gas-phase reaction MoO2(NMe2)2 → MoO2H(NMe2) + MeN=CH2; ωB97M(2)//PBE0-D3(BJ) (remark: not checked against measurements); enthalpy of activation at 298 K (one step) 195.7 kJ mol⁻¹
gas-phase reaction Al(CH3)BrCl → AlCl + CH3Br; r2SCAN-D4//PBE0-D3(BJ) (remark: the same calculation in ωB97M-V missed its lab check on main-group barriers; the program warned about an electronic state); activation enthalpy at 298 K (one step) 400.8 kJ mol⁻¹
the gas-phase reaction Zr(iBu)4 → ZrH(iBu)3 + Me2C=CH2; PBE0-D3(BJ) (remark: not checked against measurements; the saddle lies below the separated products); enthalpy of activation at 298 K (one step) 99.0 kJ mol⁻¹; STS − S_reactants at 298 K and 1 bar, single step -9 J/(mol K)
metathesis reaction GeH4 + AlCl3 → GeH3Cl + AlHCl2 in the gas phase; r2SCAN-D4//ωB97X-D3(BJ) (remark: not checked against measurements; the saddle lies below the separated products); enthalpy of activation at 298 K (singlet pathway, from separated reactants) 72.5 kJ mol⁻¹
oxygen atom transfer between MoOF4 and CO to give MoF4 and CO2 in the gas phase; CCSD(T)//ωB97X-D3(BJ) (remark: the same calculation in ωB97M-V missed its lab check on activation energies; its basis overbinds saddles with such heavy atoms, so the barrier is probably too low); Δ‡H at 298 K (triplet PES, referenced to separated reactants) 334.6 kJ mol⁻¹
gas-phase silylation Ru(acac)2(CO)2 + SiH4 → Ru(SiH3)(acac)(CO)2 + Hacac, Hacac: acetylacetone (enol), acac: acetylacetonate; ωB97M-V//ωB97X-D3(BJ) (remark: not checked against measurements; part of the path wasn't followed, so the barrier may be higher); enthalpy of activation at 298 K (singlet pathway, from separated reactants) 95.4 kJ mol⁻¹
the gas-phase reaction SbH2(OtBu) → SbH + tBuOH; ωB97M-V//PBE0-D3(BJ) (remark: not checked against measurements; the products need a change of spin); enthalpy of activation at 298 K (one step) 193.4 kJ mol⁻¹; one-step free-energy barrier, ΔG‡, at T = 298 K and p = 1 bar 193 kJ mol⁻¹; one-step free-energy barrier, ΔG‡, at T = 500 K and p = 1 bar 193 kJ mol⁻¹; one-step free-energy barrier, ΔG‡, at T = 700 K and p = 1 bar 193 kJ mol⁻¹
the gas-phase reaction Al(N(CH3)2)2(Me-amd) → Al(CH3NC(CH2)NCH3)(N(CH3)2) + HN(CH3)2, Me-amd: N,N'-dimethylacetamidinate; RPBE//PBE0-D3(BJ) (remark: the same calculation in ωB97M-V missed its lab check on main-group barriers; the saddle lies below the separated products); activation enthalpy at 298 K (one step) 173.6 kJ mol⁻¹
gas-phase reaction SiMeCl3 + H2O → SiMeCl2(OH) + HCl; ωB97M-V//PBE0-D3(BJ) (remark: not checked against measurements; the barrier from the reactants' complex may be much higher); one-step activation enthalpy at 298 K relative to the separated reactants 74.4 kJ mol⁻¹; ΔG‡ (298 K, 1 bar), one step, relative to separated reactants 118 kJ mol⁻¹; ΔG‡ (500 K, 1 bar), one step, relative to separated reactants 149 kJ mol⁻¹; ΔG‡ (700 K, 1 bar), one step, relative to separated reactants 179 kJ mol⁻¹
gas-phase reaction Si(NMe2)(OMe)3 → SiH(OMe)3 + MeN=CH2; ωB97M(2)//PBE0-D3(BJ) (remark: not checked against measurements; a structure keeps a stray imaginary mode); enthalpy of activation at 298 K (one step) 332.1 kJ mol⁻¹
gas-phase protolysis Ti(N(CH3)2)4 + N2H4 → Ti(N(CH3)2)3(NH2NH) + HN(CH3)2; ωB97M-V//ωB97X-D3(BJ) (remark: this method missed its lab check on activation energies); enthalpy of activation at 298 K (singlet pathway, from separated reactants) 30.2 kJ mol⁻¹
the gas-phase silylation AlF3 + SiH2Cl2 → Al(SiHCl2)F2 + HF; CCSD(T)//ωB97X-D3(BJ) (remark: not checked against measurements); enthalpy of activation at 298 K (singlet pathway, from separated reactants) 180.6 kJ mol⁻¹
gas-phase reaction Te(OEt)2 + H2O → Te(OH)(OEt) + EtOH; PBE0-D3(BJ) (remark: not checked against measurements; the barrier from the reactants' complex may be much higher); one-step activation enthalpy at 298 K relative to the separated reactants 47.3 kJ mol⁻¹; activation entropy ΔS‡ at 298 K and 1 bar, elementary step, referenced to the isolated reactants -153 J/(mol K)
gas-phase reaction MoH2Cp2 + HOSiH2OSiH2OH → MoH(OSiH2OSiH2OH)Cp2 + H2, second reactant: a molecular model of a pair of neighbouring silanols; surface modeled: silica; PBE0-D3(BJ)//ωB97X-D3(BJ) (remark: not checked against measurements; a proton relay through the neighboring OH wasn't searched, and can be far lower); enthalpy of activation at 298 K (singlet pathway, from separated reactants) 147.8 kJ mol⁻¹
the gas-phase reaction B(OtBu)3 + H2S → B(OtBu)2(SH) + tBuOH; ωB97M-V//PBE0-D3(BJ) (remark: not checked against measurements; the barrier from the reactants' complex may be much higher); one-step activation enthalpy at 298 K relative to the separated reactants 117.1 kJ mol⁻¹; ΔG‡ (298 K, 1 bar), one step, relative to separated reactants 164 kJ mol⁻¹; ΔG‡ (500 K, 1 bar), one step, relative to separated reactants 195 kJ mol⁻¹; ΔG‡ (700 K, 1 bar), one step, relative to separated reactants 226 kJ mol⁻¹
the gas-phase protolysis NiCp2 + HI → NiCpI + CpH; ωB97M-V//ωB97X-D3(BJ) (remark: this method missed its lab check on activation energies); Δ‡H at 298 K (triplet PES, referenced to separated reactants) 70.9 kJ mol⁻¹